Ti$_{2}$CuAg$_{3}$ [P$\bar{6}$m2]
functional: LDA (VWN)
remark: doubtful: it includes the strain energy of another functional's geometry
enthalpy of mixing ΔH$_{mix}$ from the P6/mmm end members TiCu$_{2}$ and TiAg$_{2}$: 33.62 meV/atom